Computed values

1. Ga1 O1 Y3 (130) surface in Cmcm: r²SCAN surface energy σ 1.06 J m⁻²